First-principles data

monoclinic Cu<sub>3</sub>Ge<sub>2</sub>Sr [C2/m], (100) slab, thickness t = 7.1 Å
functional: BEEF-vdW
work function Φ: 3.86 eV

monoclinic Pd<sub>3</sub>Se<sub>4</sub> [C2/m], (110) slab, thickness t = 10.9 Å
functional: r2SCAN meta-GGA
nearest-neighbor distance averaged over all atoms: 2.491 Å
slab thickness between the outermost nuclei: 9.497 Å
shortest interatomic contact: 2.436 Å

KAgF4 [I4/mcm], Cd substituting for Ag, 1 in 4
functional: HSE06 hybrid DFT
computed largest gap near E<sub>F</sub>: 3.528 eV
computed gap between the highest occupied and lowest unoccupied levels: 2.175 eV
net spin magnetization integrated over the cell: 1 Bohr magnetons
maximum local spin moment: 0.249 Bohr magnetons

tetragonal As<sub>2</sub>HfMn<sub>4</sub> [P4<sub>2</sub>/mnm]
functional: MACE-MPA-0 (machine-learned potential)
incompressibility: 128 GPa

trigonal CCrNW [P3m1], (11-20) slab, thickness t = 7.0 Å
functional: GGA-PBEsol
computed energy band gap: 0.00 eV

rhombohedral MnPt<sub>3</sub>Sb<sub>8</sub> [R-3], (0001) slab, thickness t = 11.1 Å
functional: r2SCAN meta-GGA
remark: not the ground state
average DOS within approximately ±0.2 eV of the Fermi level: 0.439 states/eV per atom
electron spin polarization in an energy window around E<sub>F</sub>: 1.76 %
maximum local spin moment: 3.398 Bohr magnetons

Co3Cu [P4/mmm]
functional: r2SCAN meta-GGA
magnetic moment: 1.32 μB/atom

orthorhombic InMgNi [Pnma], (100) slab, thickness t = 4.3 Å
functional: HSE12s+SOC
remark: doubtful: it includes the strain energy of another functional's geometry
surface energy σ: 1.02 J m⁻²